Q: What does DFT (r2SCAN) give for the (100) surface of CaBeO2 in P212121?
A: The surface energy is 0.90 J/m2.

Q: What does DFT (r2SCAN) give for the Ti3ZnB4(0001) surface in P-6m2?
A: The surface energy is 1.85 J/m2.

Task: estimate the DFT (r2SCAN) result for the SrPrAl3O7(221) surface in Cmm2.
Answer: surface energy 1.40 J/m2

Q: What does r2SCAN+rVV10 give for the CsBaBr3(05-54) surface in R3c?
A: The surface energy is 0.29 J/m2.

Task: estimate the DFT (r2SCAN) result for the (111) surface of Ca2TiO4 in Pbam.
Answer: surface energy 0.89 J/m2

Task: estimate the DFT (r2SCAN) result for the aluminum antimonide(210) surface.
Answer: surface energy 0.87 J/m2

Q: What does DFT (r2SCAN) give for the (11-1) surface of Ag2In2SeS3 in C2?
A: The surface energy is 0.42 J/m2.

Task: estimate the r2SCAN+rVV10 result for the Pr3GaTe2(102) surface in Fddd.
Answer: surface energy 0.87 J/m2